Computed values

formula & space group & theory & remark & result & experimental value \\
\hline
RaPoI & Immm & r2SCAN+rVV10 & - & ΔH_f -1.6 eV atom⁻¹ & - \\
scheelite-type HfSiO4 & I41/a & HSE06 & - & computed E_g 6.7 eV & HfSiO4 (amorphous): band gap = 6.0 eV \\
Sr2MgPt3Ga4 & P-4m2 & r²SCAN & metallic, and in good metals electrons carry most of the heat & Pugh's ratio B/G 3.40; longitudinal wave velocity 3.77 km s⁻¹; speed of sound (transverse waves) 1.73 km s⁻¹; average sound speed v_avg 1.95 km s⁻¹; θ_D 213 K; minimum lattice contribution to the thermal conductivity 0.54 W m⁻¹ K⁻¹ & - \\
TaCr2 & Fd-3m & r²SCAN & - & color coordinate L* 85; color coordinate a* -1; CIELAB b* 0.00; colour coordinate C* (CIELAB) 1 & - \\
K2Pu2Cl7 & Cmmm & r2SCAN+U & - & ⟨q_Bader⟩(K) 0.88 e; ⟨q_Bader⟩(Pu) 1.86 e; ⟨q_Bader⟩(Cl) -0.78 e & - \\
LiMnP3O9 & P212121 & r2SCAN+U & - & magnitude of e²qQ/h at the Mn site 6.26 MHz; highest-frequency Mn NQR line 1.88 MHz & - \\
Nb3MoSeS7 & R3m & r2SCAN+rVV10 & - & ρλ product along the least favorable axis 598 ×10⁻¹⁶ Ω m²; charge-current spin polarization P_j 18 % & - \\
Na2CaCeBr8 & P2/m & r2SCAN+rVV10 & - & mean atoms-in-molecules (AIM) basin volume for Na 9.6 Å³; mean atoms-in-molecules (AIM) basin volume for Ca 14.0 Å³; mean atoms-in-molecules (AIM) basin volume for Ce 18.8 Å³; mean atoms-in-molecules (AIM) basin volume for Br 41.5 Å³ & - \\